Computed values

Task: estimate the r2SCAN result for F on O's site next to Si on Hf's site in HfZrO4 [Pc] (polar orthorhombic phase, Hf and Zr in alternate (001) planes, charge +1, at a 3-fold site of O, C1 symmetry, local vibrational mode: the 3rd highest of 3, mostly of atoms other than the defect's Si and F) (remark: its lab check passed, but had no case like this).
Answer: isotopic shift Δν in the harmonic approximation (³⁰Si relative to ²⁸Si at the Si atom of the defect) -0.7 cm-1

Task: estimate the r2SCAN result for Be<sub>B</sub>-H<sub>i</sub> in zinc-blende BN (charge 0, Cs symmetry, local vibrational mode: the highest of 2, mainly a stretch of N-H) (remark: rough, as the stretch pulls hard on its neighbours).
Answer: Δω<sub>harm</sub> (H→D at the defect) -889.5 cm-1, harmonic H/D frequency ratio with the defect's H replaced by D 1.368 and change in harmonic vibrational frequency upon ¹⁵N labeling of one ¹⁴N located 1.02 Å from the H of the defect -6.5 cm-1

Q: What does r2SCAN give for Mg on In's site next to P on In's site in zinc-blende InP [F-43m] (charge +1, Cs symmetry, local vibrational mode: the 11th highest of 12 found about its light atoms, in a phonon gap) (remark: its lab check passed, but had no case like this; further local modes may be missing)?
A: The harmonic wavenumber shift Δν̃ of the ²⁶Mg-labelled defect relative to the ²⁴Mg defect is -0.2 cm-1.

Q: What does r2SCAN give for B<sub>Ge</sub>-F<sub>i</sub> in diamond-cubic Ge [#227] (at the measured lattice, charge 0, Cs symmetry, local vibrational mode: the 4th highest of 4)?
A: The isotopic shift Δν in the harmonic approximation (¹⁰B relative to ¹¹B at the B atom of the defect) is 4.7 cm-1.

Q: What does r2SCAN give for C<sub>As</sub>-H<sub>i</sub> in B3 AlAs (charge 0, C3v symmetry, local vibrational mode: the 2nd highest of 9, 2-fold degenerate)?
A: The Δω<sub>harm</sub> (H→D at the defect) is -32.3 cm-1, the harmonic H/D frequency ratio with the defect's H replaced by D is 1.049 and the harmonic vibrational frequency shift on substituting ¹³C for the defect's ¹²C is -15.1 cm-1.

Q: What does r2SCAN give for Fe<sub>Ga</sub>-Mg<sub>Ga</sub> in α-GaN (charge 0, Cs symmetry, local vibrational mode: the highest of 3, mainly a stretch of N-Mg, in a phonon gap) (remark: its lab check passed, but had no case like this)?
A: The harmonic wavenumber shift Δν̃ of the ²⁶Mg-labelled defect relative to the ²⁴Mg defect is -2.7 cm-1 and the change in harmonic vibrational frequency upon ¹⁵N labeling of one ¹⁴N located 2.11 Å from the Mg of the defect is -9.3 cm-1.

Q: What does r2SCAN give for Al<sub>Sc</sub>-N<sub>O</sub> in cubic Sc<sub>2</sub>O<sub>3</sub> (charge +4, C1 symmetry, local vibrational mode: the 4th highest of 6 found about its light atoms, mainly a stretch of O-Al) (remark: its lab check passed, but had no case like this)?
A: The harmonic isotopic shift on replacing ¹⁶O with ¹⁸O at a site 1.74 Å from the defect's Al is -26.8 cm-1.

Q: What does r2SCAN give for V<sub>Sb</sub>-H<sub>i</sub> in zinc-blende GaSb [#216] (charge 0, Cs symmetry, local vibrational mode: the 2nd highest of 3, a bend or wag of H across its bond to Ga)?
A: The Δω<sub>harm</sub> (H→D at the defect) is -137.3 cm-1 and the harmonic H/D frequency ratio with the defect's H replaced by D is 1.398.

Q: What does r2SCAN give for As on C's site next to interstitial C in C [Fd-3m] (charge -1, Cs symmetry, local vibrational mode: the 3rd highest of 5 found about its light atoms, mostly of atoms other than the defect's C) (remark: the defect has a further local mode, which wasn't calculated)?
A: The harmonic isotope shift ν(¹³C) − ν(¹²C) for one C neighbor 1.33 Å from the defect's C is -11.7 cm-1.

Task: estimate the r2SCAN result for V<sub>As</sub>-H<sub>i</sub> in zinc-blende GaAs (charge 0, Cs symmetry, local vibrational mode: the 2nd highest of 3, a bend or wag of H across its bond to Ga) (remark: the cell may be too small; less sure, as it changed much with one k-point).
Answer: Δω<sub>harm</sub> (H→D at the defect) -148.8 cm-1 and harmonic H/D frequency ratio with the defect's H replaced by D 1.388

Task: estimate the r2SCAN result for C<sub>O</sub>-Si<sub>Hf</sub> in ferroelectric orthorhombic HfO<sub>2</sub> (charge -2, at a 4-fold site of O, C1 symmetry, local vibrational mode: the highest of 2, mainly a stretch of Si-C) (remark: its lab check passed, but had no case like this).
Answer: isotopic shift Δν in the harmonic approximation (³⁰Si relative to ²⁸Si at the Si atom of the defect) -3.1 cm-1 and harmonic vibrational frequency shift on substituting ¹³C for the defect's ¹²C -23.5 cm-1

Task: estimate the r2SCAN result for C on Si's site next to interstitial H in zinc-blende SiGe [F-43m] (an ordered alloy, charge 0, C3v symmetry, local vibrational mode: the 3rd highest of 4, 2-fold degenerate).
Answer: Δω<sub>harm</sub> (H→D at the defect) -26.3 cm-1, harmonic H/D frequency ratio with the defect's H replaced by D 1.050 and harmonic vibrational frequency shift on substituting ¹³C for the defect's ¹²C -18.5 cm-1

Q: What does r2SCAN give for S on Si's site in 4H-SiC [P63mc] (4H polytype, charge 0, Cs symmetry, local vibrational mode: the highest of 4 found about its light atoms, mostly of atoms other than the defect's S, in a phonon gap) (remark: its lab check passed, but had no case like this)?
A: The harmonic isotope shift for ³²S → ³⁴S at the S atom of the defect is -0.7 cm-1.

Q: What does r2SCAN give for La<sub>Zr</sub>-H<sub>i</sub> in ZrSiO<sub>4</sub> [#141] (charge 0, C1 symmetry, local vibrational mode: the 2nd highest of 4, a bend or wag of H across its bond to O)?
A: The harmonic isotopic shift on replacing ¹⁶O with ¹⁸O at a site 0.99 Å from the defect's H is -3.3 cm-1.

Task: estimate the r2SCAN result for Al<sub>Zn</sub>-Mg<sub>Zn</sub> in wurtzite ZnO [#186] (charge +1, Cs symmetry, local vibrational mode: the 6th highest of 9, in a phonon gap) (remark: its lab check passed, but had no case like this).
Answer: harmonic wavenumber shift Δν̃ of the ²⁶Mg-labelled defect relative to the ²⁴Mg defect -3.8 cm-1

Q: What does r2SCAN give for Re on W's site next to interstitial H in 2H-WSe2 [P63/mmc] (2H polytype, at the measured lattice, charge +1, C2v symmetry, local vibrational mode: the 3rd highest of 3)?
A: The Δω<sub>harm</sub> (H→D at the defect) is -246.1 cm-1 and the harmonic H/D frequency ratio with the defect's H replaced by D is 1.409.

Task: estimate the r2SCAN result for Al on La's site next to interstitial H in hexagonal La2O3 [P-3m1] (charge +1, C1 but nearly Cs symmetry, local vibrational mode: the 2nd highest of 7, a bend or wag of H across its bond to O).
Answer: Δω<sub>harm</sub> (H→D at the defect) -220.3 cm-1, harmonic H/D frequency ratio with the defect's H replaced by D 1.377 and harmonic isotopic shift on replacing ¹⁶O with ¹⁸O at a site 0.97 Å from the defect's H -1.0 cm-1

Q: What does r2SCAN give for C<sub>S</sub>-V<sub>W</sub> in 2H-WS<sub>2</sub> (2H polytype, at the measured lattice, charge 0, C1 symmetry, local vibrational mode: the 5th highest of 6, mostly of atoms other than the defect's C, in a phonon gap) (remark: its lab check passed, but had no case like this)?
A: The harmonic vibrational frequency shift on substituting ¹³C for the defect's ¹²C is -0.3 cm-1 and the Δω<sub>harm</sub> (³²S → ³⁴S, one S at 1.80 Å from the defect C atom) is -3.3 cm-1.

Q: What does r2SCAN give for Al on Zr's site next to C on O's site in monoclinic ZrO2 [P21/c] (charge +2, at a 3-fold site of O, C1 symmetry, local vibrational mode: the 2nd highest of 2, mainly a stretch of O-C) (remark: its lab check passed, but had no case like this)?
A: The harmonic vibrational frequency shift on substituting ¹³C for the defect's ¹²C is -25.0 cm-1 and the harmonic isotopic shift on replacing ¹⁶O with ¹⁸O at a site 1.39 Å from the defect's C is -14.7 cm-1.

Q: What does r2SCAN give for the O<sub>i</sub> defect in rock-salt MgO (charge +1, C2h symmetry, local vibrational mode: the only one, mainly a stretch of O-O) (remark: its lab check passed, but had no case like this)?
A: The harmonic ¹⁶O → ¹⁸O isotope shift for the defect O atom is -30.3 cm-1 and the harmonic ¹⁶O → ¹⁸O isotope shift for an O atom 1.36 Å from the defect O atom is -30.3 cm-1.

Q: What does r2SCAN give for Cl<sub>S</sub>-H<sub>i</sub> in 2H-MoS<sub>2</sub> [#194] (2H polytype, at the measured lattice, charge -1, Cs symmetry, local vibrational mode: the 4th highest of 4, mostly of atoms other than the defect's H, in a phonon gap) (remark: its lab check passed, but had no case like this)?
A: The ³⁵Cl→³⁷Cl isotope shift of the harmonic frequency at one Cl atom 2.08 Å from the defect's H is -4.3 cm-1.

Task: estimate the r2SCAN result for Li<sub>Ga</sub>-Si<sub>Ga</sub> in monoclinic Ga<sub>2</sub>O<sub>3</sub> (charge -1, at a 4-fold site of Ga and a 6-fold site of Ga, C1 symmetry, local vibrational mode: the 3rd highest of 4, mainly a stretch of O-Si) (remark: its lab check passed, but had no case like this).
Answer: isotopic shift Δν in the harmonic approximation (³⁰Si relative to ²⁸Si at the Si atom of the defect) -7.3 cm-1 and harmonic isotopic shift on replacing ¹⁶O with ¹⁸O at a site 1.65 Å from the defect's Si -20.9 cm-1

Task: estimate the r2SCAN result for Si<sub>Ge</sub>-Si<sub>Ge</sub> in hexagonal GeO<sub>2</sub> (charge 0, C1 symmetry, local vibrational mode: the 2nd highest of 16) (remark: its lab check passed, but had no case like this).
Answer: vibrational isotope shift Δν in the harmonic approximation with both Si atoms of the complex changed from ²⁸Si to ³⁰Si -4.2 cm-1

Task: estimate the r2SCAN result for B on Al's site next to interstitial N in wurtzite AlN [P63mc] (charge +2, Cs symmetry, local vibrational mode: the 5th highest of 5, in a phonon gap) (remark: its lab check passed, but had no case like this).
Answer: isotopic shift Δν in the harmonic approximation (¹⁰B relative to ¹¹B at the B atom of the defect) 3.4 cm-1